Computed values

| Compound | Space group | Method | Result |
|---|---|---|---|
| CaTiF5 | C2/c | r²SCAN+U | elastic constant (C11) 173 GPa; elastic constant (C12) 18.9 GPa; elastic constant (C13) 56.3 GPa; elastic constant (C22) 151 GPa; elastic constant (C23) 53.1 GPa; elastic constant (C33) 118 GPa |
| SrAg2SiSe3S | P1 | r²SCAN+rVV10 | elastic constant (C11) 75.0 GPa; elastic constant (C12) 43.8 GPa; elastic constant (C13) 30.7 GPa; elastic constant (C22) 92.2 GPa; elastic constant (C23) 36.8 GPa; elastic constant (C33) 62.4 GPa |
| zinc manganese sulfide ZnMn5S8 | F-43m | r²SCAN | volume 18.6 Å³/atom |
| nickel gallium arsenide Ni14GaAs | P4/mmm | r²SCAN | electrons per atom (filled shells, Ni 3d) 8.8; band centre from the Fermi level (filled shells, Ni 3d) -2.27 eV; electrons per atom (filled shells, Ga 4s) 1.3; band centre from the Fermi level (filled shells, Ga 4s) -7.94 eV; electrons per atom (filled shells, Ga 4p) 2.6; band centre from the Fermi level (filled shells, Ga 4p) -4.50 eV |